Calculations on the recoil ejection of O from the surface of initially clean Ru(0001) with 1.3 O atoms added per nm² (0.76 nm² slab at 0 K, outermost O with 3 bonds to substrate Ru, launched at 6.549 eV along the outward normal, single run) with r2SCAN molecular dynamics yield a site-projected magnetic moment of the O (atomic spheres) at 6.28 fs of 0.00 μ_B, a site-projected magnetic moment of the O (atomic spheres) at 14.01 fs of 0.00 μ_B, a site-projected magnetic moment of the O (atomic spheres) at 25.23 fs of 1.12 μ_B, a site-projected magnetic moment of the O (atomic spheres) at 38.55 fs of 1.29 μ_B and a site-projected magnetic moment of the O (atomic spheres) at 59.55 fs of 1.41 μ_B.